{"compound": "beta-MoZnO4", "system": "As-on-O substitution (AsO) (2-fold site), 1 in 16", "method": "PBEsol", "remark": "doubtful: two programs disagree under PBEsol", "maximum local spin moment [μ_B]": 0.412}
{"compound": "Sr5CaZn4", "space_group": "P4/mmm", "system": "(101) surface, 11.3 Å film", "method": "BEEF-vdW", "WF [eV]": 3.1}
{"compound": "SnHfS4", "space_group": "P3m1", "system": "Nb-on-Hf substitution (NbHf) (site 1 of 2), 1 in 6", "method": "vdW-DF2", "net magnetic moment of the simulation cell (spin only) [μ_B]": 0.980, "maximum local spin moment [μ_B]": 0.617}
{"compound": "Sr2SiO4", "space_group": "Fddd", "method": "r2SCAN", "mean atomic volume [Å^3/atom]": 15}
{"compound": "Al2ZrSi(100) slab", "space_group": "I4/mmm", "system": "9.6 Å film", "method": "r2SCAN", "specific surface energy [J/m²]": 1.7}
{"compound": "Pb3TiO5", "space_group": "P21", "system": "Al substituting for Pb (site 2 of 3), 1 in 12", "method": "DSH", "remark": "doubtful: the result may have an error that comes from the set-up or the analysis", "maximum local spin moment [μ_B]": 0.099}
{"compound": "SnMgF6", "space_group": "R-3", "system": "Si-on-Sn substitution (SiSn), 1 in 4", "method": "PBEsol", "substitutional energy [eV]": -3.2}
{"compound": "Nb2Se3", "space_group": "P3m1", "method": "rVV10", "density of states within about 0.2 eV of the Fermi energy [states/eV per atom]": 0.510}
{"compound": "Al3Pt5", "space_group": "Pbam", "system": "Au-on-Pt substitution (AuPt) (next to 5 Al and 7 Pt), 1 in 20", "method": "HSE06", "density of states within about 0.4 eV of the Fermi energy [states/eV per atom]": 0.252}
{"compound": "Ag5CuTi4", "space_group": "Amm2", "method": "r2SCAN", "formation energy from the elements [eV atom⁻¹]": 0.1}
{"compound": "HfNAt", "space_group": "Pmmn", "method": "rVV10", "formation energy from the elements [eV atom⁻¹]": -1.4}
{"compound": "Ni2RhSc3(110) slab", "space_group": "P4/mmm", "system": "6.6 Å film", "method": "PBEsol", "WF [eV]": 3.8}